formula; symmetry; case; method; remark; weakest principal silicon-29 hyperfine coupling [MHz]; ²⁹Si principal hyperfine coupling constant (intermediate in magnitude) [MHz]; silicon-29 hyperfine interaction along the principal axis of strongest coupling [MHz]
Si; -; defect pair of substitutional C and C in an interstitial position, charge 0, spin 1, about D2d symmetry, nucleus: Si with 4 Si at 2.35 to 2.36 Å, 7.22 Å from the atom with the most spin, mean of 8 alike; HSE; the isotropic part lacks core polarization; -2.91; -3.05; -3.88
α-quartz SiO2; P3221; Fe on Si's site, charge +1, spin 3/2, about C2 symmetry, nucleus: Si with 4 O at 1.60 to 1.69 Å, 3.13 Å from the atom with the most spin, mean of 2 alike; HSE; the isotropic part lacks core polarization; -5.47; -5.60; -8.17
4H-SiC; -; Ni in an interstitial position, 4H polytype, charge +1, spin 1/2, about Cs symmetry, nucleus: Si with 4 C at 1.85 to 2.06 Å and 1 Ni at 2.22 Å, 2.22 Å from the atom with the most spin, mean of 2 alike; HSE; the isotropic part lacks core polarization; 12.2; 15.8; 17.5